First-principles data

formula & space group & case & method & remark & result \\
\hline
TaMo3Se5Te3 & Pm & - & PBE+D3(BJ) & - & volume 22 Å³/atom \\
PbSn & Pm-3m & - & r2SCAN+rVV10 & doubtful & ⟨vF⟩ 12.33 10⁵ m/s; energy per atom referenced to the P4/mmm structure -19.79 meV atom⁻¹ \\
wurtzite CdTe & - & at 0.5 GPa & PET-OMat-S+D3(BJ) (machine-learned potential) & - & softest optical mode frequency at q = 0 (negative if unstable) 22.56 cm^-1 \\
YLuP4C4 & P4/m & - & GGA-PBEsol & - & DOS near EF (about ±0.2 eV) 0.395 states/eV per atom \\
ZrSSe & C2/m & - & PET-MAD-S 1.6+D3(BJ) (machine-learned potential) & - & formation energy from the elements -1.7 eV/atom \\
CdMnO2 & P3m1 & - & DFT-LDA & doubtful: it includes the strain energy of another functional's geometry & formation energy from the elements -1.2 eV/atom \\
Zr2N2S & P-3m1 & -1.2% biaxial strain in the (11-20) plane & HSE06@PBE & - & calculated Eg (direct) 2.777 eV \\
ordered GaTe0.5Se0.5 & P3m1 & at 2 GPa & r2SCAN+D3(BJ) & - & length of lattice vector a 3.873 Å; c lattice constant 31.72 Å; calculated density 5.576 g/cm^3; nearest-neighbor distance averaged over all atoms 2.474 Å; minimum first-shell distance around Se 2.484 Å; longest Se–neighbour distance in the first coordination sphere 2.487 Å \\